{"formula": "gas-phase reaction Mo2I8 → 2 MoI4", "xc": "r2SCAN+rVV10//PBE0-D3(BJ)", "remark": "not checked against measurements; a ground state's spin is unsure", "dissociation enthalpy ΔH_diss at 298 K [kJ/mol]": 35.3}
{"formula": "amorphous HfO2 with 6.7 OH/nm²", "case": "MoCl5 adsorbed on a full inhibitor layer of acetic acid (bound by AcOH + OH* → C2H3O2* + H2O; 6.7 per nm²), at a gas pressure of 10 Pa, in a 1.19 nm² simulation cell", "xc": "transition-state theory on optB88-vdW//r2SCAN+rVV10", "remark": "not checked against measurements; one patch of a glass that a learned potential made; with estimated vibrations", "log10 of the equilibrium fractional coverage of the molecular (non-dissociated) precursor state at 400 °C, ignoring its reactions": -5.1}
{"formula": "the gas-phase dissociative electron attachment e⁻ + TiF(OH)2 → Ti(OH)2 + F⁻", "xc": "CCSD(T)//ωB97X-D3(BJ)", "remark": "not checked against measurements", "thermodynamic threshold (T = 0 K) [eV]": 3.13}
{"formula": "Mo(C6H6)(CO)* → Mo(CO)* + C6H6* on Mo(110) precovered with 8.0 O atoms/nm²", "case": "periodic surface cell of 1.12 square nanometres", "xc": "optB88-vdW//rev-vdW-DF2", "remark": "the same calculation in rev-vdW-DF2 missed its lab check on clean surfaces' barriers; the layer rearranges into a higher form than its reference, and a lower one may exist; the barrier may be too high, as the path starts above the reactants' lowest state; only an estimate, as no saddle converged", "activation barrier relative to the adsorbed reactant [eV]": 1.99, "reverse barrier height, Eb,rev, from products at infinite separation on the surface [eV]": 1.29}
{"formula": "gas-phase reaction Zr(NEt2)4 + NH3 → Zr(NH2)(NEt2)3 + HNEt2", "xc": "PBE0-D3(BJ)", "remark": "not checked against measurements", "ΔH_rxn at 298 K [kJ/mol]": 0.8, "entropy of reaction at 298 K and 1 bar [J/(mol K)]": 44}
{"formula": "wurtzite AlN doped with 33.3% Sc on the cation sites", "case": "zero external stress, random alloy modelled by one Al32Sc16N48 SQS", "xc": "r2SCAN meta-GGA", "remark": "the same calculation in r2SCAN+rVV10 missed its lab check", "square of the thickness-mode electromechanical coupling factor kt [%]": 19.3}
{"formula": "an adlayer of CN on Si-terminated MnP-type RhSi(011) (axes b < a < c)", "case": "1.58 nm² cell", "xc": "rev-vdW-DF2", "remark": "the surface itself rearranges; at best metastable in rev-vdW-DF2; may be far too high, as forms that rebuild the surface were set aside", "φ (coverage 12.6 nm⁻²) [eV]": 9.06, "average Bader charge per adsorbate at a coverage of 12.6 nm⁻² [e]": -0.67}
{"formula": "zircon-type ZrSiO4", "case": "niobium at the silicon position (Nb_Si)", "xc": "r2SCAN with HSE06 band edges", "remark": "this method missed its lab check on levels", "E_ZPL (hole capture, initial charge 0) [eV]": 4.81, "Franck–Condon relaxation energy on hole trapping by the 0 charge state [eV]": 1.08, "⟨ħω⟩ (h⁺ capture, initial q = 0) [meV]": 83, "lower limit of the Huang-Rhys parameter for hole capture at q = 0": 12.9, "classical hole capture barrier from the configuration coordinate diagram (initial charge 0) [eV]": 3.23, "PL band width W(300 K) for hole capture by the 0 state [eV]": 0.74}
{"formula": "transition state of the gas-phase protolysis Ni(CH2CHCH2)Cp + CH3OH → Ni(CH3O)Cp + CH3CHCH2", "case": "singlet-state reaction", "xc": "ωB97X-D3(BJ)", "remark": "spin-contaminated", "magnitude of the imaginary wavenumber [cm-1]": 1419, "net Hirshfeld charge on the first reactant moiety [e]": 0.04, "magnitude of the net spin population on the first reactant's atoms": 0.02}
{"formula": "molybdenum at a Σ5 coincidence-site-lattice symmetric tilt boundary in fcc Cu, (310) plane and [001] tilt axis", "case": "solute in place of Cu, solute density per area 1.24 nm⁻²", "xc": "LDA + Landauer transport", "remark": "the same calculation in r2SCAN missed its lab check on pure metals' clean boundaries; what a magnetic solute adds depends strongly on the functional; the functionals differ on the solute's moment; may not be converged; its magnetic state is unsure", "spin-up channel area-specific resistance [fΩ m²]": 0.829, "RA_↓ [fΩ m²]": 0.829}
{"formula": "the aqueous cleavage of the Si-H bond of Si(OSiH3)3-H (a cluster model of silicon's native oxide) by OH⁻", "case": "3 further explicit waters, etchant at 1 mol/L, associative path", "xc": "DLPNO-CCSD(T)/CBS//B3LYP-D4 plus ωB97M-V/SMD solvation", "remark": "this method missed its lab check; the change with temperature is unreliable", "per-bond log10 TST rate (rate in s⁻¹) for 1 M etchant at T = 80 °C": 2.6}
{"formula": "melt-quenched amorphous InGaZnO4 (quench rate 3 K/ps)", "case": "O atom (bonded to 3 In and 1 Zn; 3.29 Å from the defect) at interstitial H (charge -1; as H on metal; nearest metals In at 1.8 Å, Ga at 1.9 Å, Ga at 2.5 Å, Ga at 2.8 Å and In at 3.8 Å)", "xc": "r2SCAN meta-GGA", "remark": "not checked against measurements; a learned potential made the glass; usually not the lowest form at this charge; includes a lasting rearrangement of the glass; without the cell's charged background, about 0.2 eV higher per unit of positive charge; with the core hole its sign may differ", "ΔEB(O 1s, initial state) with respect to the pristine-film O average [eV]": 0.46, "defect-induced initial-state shift in the O 1s binding energy of the same atom [eV]": -0.09}
{"formula": "dissociation of adsorbed SiF3 into SiF2* and F* on Si-terminated Mo5Si3(110)", "xc": "harmonic transition-state theory on r2SCAN+rVV10//rev-vdW-DF2", "remark": "the same calculation in rev-vdW-DF2 missed its lab check on barriers", "200 °C forward rate constant, log10(k/s⁻¹)": 6.0, "300 °C forward rate constant, log10(k/s⁻¹)": 7.2, "400 °C forward rate constant, log10(k/s⁻¹)": 8.0, "log10 of the backward rate constant in site⁻¹ s⁻¹ at 300 °C and unit coverages": 9.4}
{"formula": "bare GaAs(001)-c(4×4) (β structure)", "case": "reaction GaCl(g) → GaCl* (adsorption of a growth species), 1.28 nm² simulation cell", "xc": "ωB97M-V//r2SCAN+rVV10", "remark": "not checked against measurements; includes a rearrangement of the surface", "adsorption energy (negative values indicate binding) [eV]": -1.07}
{"formula": "CrB-type HfAl", "case": "monocrystalline with (001) top facet, current flow along [100], zero surface specularity", "xc": "r2SCAN + a Boltzmann size-effect model", "remark": "not checked against measurements; its bulk resistivity comes from a calculation that missed its lab check", "electrical resistivity at T = 295 K for a square cross-section interconnect line with 5 nm width [μΩ-cm]": 22.1, "electrical resistivity at T = 295 K for a square cross-section interconnect line with 10 nm width [μΩ-cm]": 18.0, "electrical resistivity at T = 295 K for a square cross-section interconnect line with 20 nm width [μΩ-cm]": 16.0}
{"formula": "gaseous CF2ClBr", "case": "name: bromochlorodifluoromethane", "xc": "CCSD(T)//ωB97X-D3(BJ)", "remark": "not checked against measurements", "AEA [eV]": 1.00}
{"formula": "polar orthorhombic (Pca21) HfO2 with Ta on 6.25% of the cation sites and N on 3.12% of the anion sites", "case": "stress-free, one quasi-random Hf30Ta2O62N2 cell", "xc": "DFT (PBEsol)", "remark": "not checked against measurements", "average high-frequency dielectric constant ε∞": 5.33}
{"formula": "rock-salt MgO", "case": "zirconium at the magnesium position (Zr_Mg), defects of charge +2 at 1 × 10²⁰ cm⁻³, no scattering by free electrons or holes", "xc": "HSE06 (partly with r2SCAN force constants) + T-matrix and Boltzmann transport", "remark": "the same calculation in r2SCAN missed its lab check on dopants that give free carriers; the defect's scattering is probably a little low", "⟨τph-def⁻¹⟩ at 2 THz (IFC perturbation only) [ns⁻¹]": 0.083, "⟨τph-def⁻¹⟩ at 3 THz (IFC perturbation only) [ns⁻¹]": 0.65, "⟨τph-def⁻¹⟩ at 4 THz (IFC perturbation only) [ns⁻¹]": 2.2, "⟨τph-def⁻¹⟩ at 6 THz (IFC perturbation only) [ns⁻¹]": 12, "⟨τph-def⁻¹⟩ at 8 THz (IFC perturbation only) [ns⁻¹]": 95, "⟨τph-def⁻¹⟩ at 12 THz (IFC perturbation only) [ns⁻¹]": 200}
{"formula": "wurtzite GaN", "sg": "P63mc", "case": "vacancy of Ga, charge -1, spin 1, about Cs symmetry, nucleus: Ga with 4 N at 1.86 to 1.99 Å, 3.32 Å from the atom with the most spin, mean of 2 alike", "xc": "PBEsol on HSE06 geometries", "⁶⁹Ga quadrupole coupling constant [MHz]": -25.3, "net spin within the atom's Voronoi cell [electrons]": 0.000}
{"formula": "an extra H atom in amorphous Cu50Zr50", "case": "mean over cells", "xc": "r2SCAN on a learned potential's geometries", "remark": "a learned potential made the glass", "mean hop length along the easiest endless path [Å]": 1.5}
{"formula": "an O vacancy near the interface of HfO2/SiO2 on Si(001)", "case": "2.7 Å into the amorphous SiO2 from interface 2, the first interface of SiO2 with HfO2, at a site bonded to 2 Si, Fermi level at the VBM of Si, against O2 molecules", "xc": "HSE06 hybrid DFT", "remark": "one site in one model; not converged with the cell's size; not checked against measurements", "E_f (q = +2) [eV]": 5.30}
{"formula": "anatase TiO2 with 1 Sr for Ti and 1 O vacancy in 8 formula units", "case": "lowest arrangement found, stress-free, space group P1, the ideal anatase cell's axes a ≤ b, single domain at 0 K and fixed strain", "xc": "r2SCAN+rVV10 with PBEsol's Born charges and ε∞", "remark": "this method missed its lab check; the anatase cell is probably only metastable; the anatase cell is partly reconstructed", "large-signal εr (E ∥ a, ±1 MV/cm)": 29.5, "change in a-axis polarization from 0 to 1 MV/cm for the field polarity with the smaller response [μC/cm2]": 2.45, "volumetric energy density on charging to 1 MV cm⁻¹ in the dielectrically stiffer sense along a [J/cm³]": 1.21, "polarization change ΔP along a under 1 MV/cm applied in the dielectrically softer sense [μC/cm2]": 2.60, "ESD at 1 MV/cm along a (softer bias polarity) [J/cm³]": 1.31}
{"formula": "wurtzite ZnO", "case": "nitrogen at the oxygen position paired with a vacancy on the oxygen sublattice (N_O–V_O), charge 0, spin 1/2, about Cs symmetry, nucleus: Zn with 1 N at 1.87 Å and 2 O at 1.96 Å, 3.39 Å from the atom with the most spin", "xc": "DD-PBE0 on HSE06 geometries", "remark": "this charge is never the stable one; the isotropic part lacks core polarization", "⁶⁷Zn isotropic hyperfine interaction A_iso [MHz]": -20.6, "b(⁶⁷Zn) (hyperfine convention A∥ = a + 2b) [MHz]": 3.57}
{"formula": "wurtzite AlN", "sg": "P63mc", "case": "Gd on Al's site, neutral", "xc": "HSE06 (partly with r2SCAN force constants) + T-matrix", "remark": "not checked against measurements", "phonon-scattering resonance frequency f_res [THz]": 2.9}
{"formula": "Si–C bond cleavage in the SiC or SiCO cluster model Si(CH2SiH3)2(OH)-CH2SiH3 by HF2⁻ in aqueous solution", "case": "associative pathway, 3 additional explicit waters, etchant concentration 1 mol/L", "xc": "r2SCAN-D4/SMD//B3LYP-D4", "remark": "this method missed its lab check", "G_rel of the reactant complex (RC) at 25 °C, with the infinitely separated reactants set to zero [kJ/mol]": 13.5, "first transition-state free energy referenced to the reactants at infinite separation (silicon–fluorine bond formation, 25 °C) [kJ/mol]": 77.2, "Gibbs free energy of the intermediate (adduct) relative to the separated reactants at 25 °C [kJ/mol]": 59.9, "Gibbs free energy of TS2 (Si–C bond cleavage with H transfer) relative to the separated reactants at 25 °C [kJ/mol]": 147.8, "G_rel of the product complex (25 °C, reference: infinitely separated reactants) [kJ/mol]": -81.0}
{"formula": "B2 RuAl", "sg": "No. 221", "case": "niobium at the ruthenium position (Nb_Ru)", "xc": "RPBE", "remark": "not checked against measurements", "relaxation volume ΔV_rel [Å³]": 7.2, "rate of change of formation energy with (001) in-plane biaxial tensile strain [meV/%]": -93, "formation energy change per unit tensile strain under [100] uniaxial stress [meV/%]": -32}
{"formula": "Si–Si bond cleavage by water in the Si cluster model Si(SiH3)3-SiH3 in the aqueous phase", "case": "extra explicit H2O: 3, medium: pure water, mechanism: direct with no adduct", "xc": "PBE0-D3(BJ)/SMD//B3LYP-D4", "remark": "this method missed its lab check; in ωB97M-V/SMD it lies below a neighboring minimum, so is no barrier from that side", "ΔG(separated reactants → TS2) at 25 °C with 2 H transfers in TS2 [kJ/mol]": 132.0}
{"formula": "HCHO on Si-terminated Mo3Si(110)", "xc": "detailed balance with unit sticking on optB88-vdW//rev-vdW-DF2", "remark": "the same calculation in rev-vdW-DF2 missed its lab check on binding energies", "log10 k_des (s⁻¹) at 200 °C": 4.0, "log10 k_des (s⁻¹) at 300 °C": 6.3, "log10 k_des (s⁻¹) at 400 °C": 7.8}
{"formula": "acetic acid adsorbed on bare monoclinic WO3(001)", "case": "coverage 0.92 × 10¹⁴ cm⁻², molecular state", "xc": "RPBE-D3//r2SCAN+rVV10", "adsorption energy (negative if bound) [eV]": -0.89}
{"formula": "perovskite-type SrHfO3 with 1 Hf atom and 2 O atoms removed from a cell of 8 formula units", "case": "zero-stress geometry in P1, lowest-energy atomic arrangement found, axes chosen so that apc ≤ bpc ≤ cpc", "xc": "DFT (PBEsol)", "remark": "not checked against measurements; includes local shifts around the defects", "mean Hf polar displacement along the a axis [angstrom]": 0.071, "mean polar off-centring of hafnium along the b axis [angstrom]": 0.049, "average c-axis polar displacement of hafnium atoms [angstrom]": 0.015, "P_ion (formal charges) [μC/cm2]": 18.4}
{"formula": "the gas-phase dissociative electron attachment e⁻ + SiH3(NC4H8) → SiH3 + NC4H8⁻", "case": "ligand: pyrrolidino", "xc": "B2GP-PLYP-D3(BJ)//ωB97X-D3(BJ)", "remark": "not checked against measurements", "thermodynamic threshold (T = 0 K) [eV]": 3.24}
{"formula": "host O atom near the interface of a-Al2O3 on a-InGa3Zn2O8", "case": "5.2 Å into the amorphous Al2O3 from interface 1, total charge +1, reaction: O-H → H on another O, sought towards the channel's middle", "xc": "HSE06 hybrid DFT", "remark": "one path at one site in one model; not checked against measurements", "activation energy of the reverse reaction [eV]": 1.07}